Calculations on CeAu2Al2 [P4/nmm] with r²SCAN yield an average phonon frequency of the Ce atoms of 95 cm-1, an average phonon frequency of the Au atoms of 82 cm-1 and an average phonon frequency of the Al atoms of 258 cm-1.

Calculations on Ba5SrS6 [C2/m] with r²SCAN+rVV10 yield an average phonon frequency of the Ba atoms of 91 cm-1, an average phonon frequency of the Sr atoms of 109 cm-1 and an average phonon frequency of the S atoms of 181 cm-1.

With r²SCAN+U, we obtain for BaNiMo2O8 [R-3] an average phonon frequency of the Ba atoms of 72 cm-1, an average phonon frequency of the Ni atoms of 212 cm-1, an average phonon frequency of the Mo atoms of 290 cm-1 and an average phonon frequency of the O atoms of 437 cm-1.

Calculations on Rb2CuBr3 [Pnma] with r²SCAN+rVV10 yield an average phonon frequency of the Rb atoms of 77 cm-1, an average phonon frequency of the Cu atoms of 92 cm-1 and an average phonon frequency of the Br atoms of 94 cm-1.